compound  symmetry  case  theory  remark  result
MgCd2Zn2Te5  Imm2, No. 44  -  GGA-PBEsol  -  bulk modulus 43 GPa
AgCu2Sn  P-6m2, No. 187  indium substitutional on tin (InSn), sublattice concentration 1/8  GGA-PBEsol  -  substitution energy 0.14 eV
AgCuIn6  C2/m, No. 12  (1 1 0) surface, 11.7 Å slab  GGA-PBEsol  -  density of states within about 0.2 eV of the Fermi level 0.412 states/eV per atom
Hf5SiN8  F-43m  Al substituting for Hf (6-fold site), 20% Al  WC  doubtful: the moment doesn't fit the electron count, so bands are partly filled on this k-mesh  calculated widest gap near the Fermi level 1.428 eV; calculated gap between filled and empty levels 0.000 eV